DFT results

* single Re atom on free-standing ML h-BN with an N-rich 5-7 tilt grain boundary (N-N bonds, misorientation 21.8°), in its most strongly bound position: r2SCAN+rVV10 signed height from the midplane of the layer, positive above -0.92 Å, atoms-in-molecules (AIM) charge on Re 1.17 e, Hirshfeld magnetic moment of Re 0.83 μ_B, total spin moment M_tot 1 μ_B, d_min(Re–N) 1.90 Å, d_min(Re–B) 2.00 Å
* one Pb atom on free-standing monolayer 1H-WS2 with O in place of one S of the upper face, where it lands from below: r2SCAN+rVV10 (remark: this method missed its lab check) signed height from the midplane of the layer, positive above -4.31 Å
* one Ne atom on free-standing monolayer h-BN with a 16-atom hole (four rings, fused as in pyrene) whose 10 rim atoms each carry one H, the relaxed defect's two sides differ, and one is called the upper, in its physisorption well on the way in from above: r2SCAN+rVV10 z coordinate above the sheet's mid-plane -0.19 Å, in-plane radial distance r from the defect center 1.00 Å, partial charge on Ne (Bader) -0.01 e, nearest-neighbour Ne(guest)–H(sheet) separation 2.67 Å, maximum displacement d_max of any atom in the sheet 0.04 Å, net spin magnetic moment μs 0.00 μ_B